Calculated properties

The (110) surface of Mn$_2$As (dimanganese arsenide) [F-43m, cubic] (9.7 Å film) was studied in DFT-PBEsol (remark: doubtful), where its calculated bandgap energy equals 0.00 eV.

Within HSE12s, Cd$_2$PbSeTe$_2$ (010) [Cm, monoclinic] (9.0 Å film) is found to have a calculated bandgap energy of 1.98 eV.

A film, in (110) orientation, of Zn$_2$Ni$_3$La (about 12 Å thick (on the ordered crystal's own axes), with Co for the outermost Ni) was studied in DFT (r2SCAN), where its calculated bandgap energy equals 0.00 eV.

Within hybrid DFT (HSE06), Y$_6$GeTe$_3$Se$_2$ (010) [C2/m, monoclinic] (12.4 Å film) is found to have a calculated bandgap energy of 0.00 eV.